DFT results

At the CCSD(T) with measured sublimation enthalpies level, the reaction Ru(C6H6)(tmm)(g) + 2 CH3OH(g) → Ru(s) + 5 C2H4(g) + 2 CO(g) (tmm: trimethylenemethane) shows a reaction enthalpy at 298 K of 1.60 eV. According to ωB97M-V with measured sublimation enthalpies, the reaction Mo(C6H6)(CO)3(g) + 3/4 CH3CH2OH(g) → Mo(s) + 5/4 C6H6(g) + 3/4 CH3CHO(g) + 3/2 CO2(g) (remark: this method missed its lab check) has a reaction enthalpy at 298 K of -1.69 eV.